compound  theory  remark  Cahill-Watson-Pohl minimum thermal conductivity at T = 300 K [W m-1 K-1]  glass-limit thermal conductivity from Cahill's formula for T ≫ Θ_D [W m-1 K-1]  speed of sound (longitudinal) [km/s]  shear wave speed [km/s]
amorphous Ge37Te56Se7  r2SCAN+rVV10  a learned potential made the glass; its conductivities tend to be high  0.27  0.28  2.40  1.33
amorphous 50ZrO2–40TiO2–10BaO (mol%)  r2SCAN+rVV10  a learned potential made the glass  1.0  1.2  5.52  2.95
amorphous Ge34Sb34Te32  r2SCAN+rVV10  a learned potential made the glass; its conductivities tend to be high  0.32  0.33  2.70  1.52
amorphous 40.8Al2O3–31SiO2–28.2SrO (mol%)  r2SCAN+rVV10  a learned potential made the glass  1.0  1.2  5.82  3.25
a-Si0.81Ca0.19O0.943N0.578  r2SCAN+rVV10  a learned potential made the glass; the cells have voids  1.2  1.5  6.85  3.90
amorphous Si54B23Ca18Al5 oxide  r2SCAN+rVV10  a learned potential made the glass  1.0  1.2  5.77  3.20
a-Si0.64Al0.27Ca0.09O1.226N0.366  r2SCAN+rVV10  a learned potential made the glass  1.3  1.6  7.00  4.07
amorphous 69.8ZnO–26GeO2–4.2Ga2O3 (mol%)  r2SCAN+rVV10  a learned potential made the glass  0.89  0.98  4.82  2.37